Simulation summary

We ran mBJ on S2SeSn4Te (Pm) (ε_biax = -2.4% in the (001) plane) and found that its m_e* is 0.34 mₑ.
When AlGaSb3Tl (P3m1) is calculated with HSE06, the theoretical bandgap energy is 0.00 eV.
When SrAl4 (I4/mmm) (+0.8% biaxial strain in the (100) plane) is calculated with LDA, the volume per atom is 21.4 Å3/atom.
When RbCdI3 (P63mc) is calculated with PET-OMAD-S+D3(BJ) (machine-learned potential), the lowest Γ-point phonon frequency excluding acoustic modes (imaginary reported as negative) is -29.35 cm⁻¹.
We ran PBE on AgGaZr2O6 (P4/mmm) (remark: doubtful: it includes the strain energy of another functional's geometry) and found that its enthalpy of formation is -1.93 eV per atom.
Experimentally, SnS2 (CdI2 type (C6), P-3m1) has a smallest direct gap of 2.88 eV (direct transition, optical absorption). We ran r2SCAN on tin(IV) sulfide (SnS2) (P63/mmc) (remark: doubtful: the gap is so narrow that the bands may be crossed or inverted) and found that its theoretical lowest direct band-gap energy E_dir is 0.320 eV.
We ran r2SCAN on BaCaO8W2 (I-4) (at p = 15 GPa) and found that its theoretical lowest direct band-gap energy E_dir is 4.659 eV.
When ScInGa2O6 (R3) is calculated with r2SCAN, the volume per atom is 10.9 Å3/atom.